At the DFT-PBE level, L10 NiFe (-0.75% [001] uniaxial strain) shows a lowest optical phonon at the zone centre (negative if imaginary) of 204.4 cm⁻¹.
According to PET-OMat-S (machine-learned potential), MgMnAs<sub>2</sub> (No. 160) has a lowest optical phonon at the zone centre (negative if imaginary) of 46.38 cm⁻¹.